Within optB88-vdW//rev-vdW-DF2, the reaction Co(tmeda)Cl2* → Co(CH3N(CH2)CH2CH2N(CH3)CH3)Cl2* + H* on Si-terminated CoSi2(111) precovered with 16.1 Si per nm² (1.49 nm² cell, tmeda: tetramethylethylenediamine) (remark: the same calculation in rev-vdW-DF2 missed its lab check on clean surfaces' barriers; the clean surface was searched harder than the layer; only an estimate, as no saddle converged; a reactant or product has no intact minimum; it binds differently on the clean surface) is found to have an energy of the transition state less that on the clean surface, both relative to the gas of 0.86 eV.